crystal & case & theory & remark & adsorption energy, negative when adsorption is favourable [eV] \\
\hline
BH₃ on α-cristobalite SiO₂(101) with 2.4 trimethylsiloxy and 2.4 OH groups per nm² & non-dissociative adsorption, θ = 0.61 nm⁻² & rev-vdW-DF2//r2SCAN+rVV10 & not checked against measurements; distant slab atoms move, so it may depend on the cell's size; one of several forms of this termination; counts from the monomer, though the vapour can be largely dimers; at best metastable, as a reacted form is lower in r2SCAN+rVV10 & -0.78 \\